Y6CoSe5 (C2/m, monoclinic)
functional: r²SCAN
nearest-neighbour bond length d(Y–Co): 2.63 Å
nearest-neighbour bond length d(Y–Se): 2.90 Å

Ca2LaGa4 (Immm, orthorhombic)
functional: r²SCAN
average QTAIM atomic volume of Ca: 16.2 Å3
average QTAIM atomic volume of La: 24.3 Å3
average QTAIM atomic volume of Ga: 30.2 Å3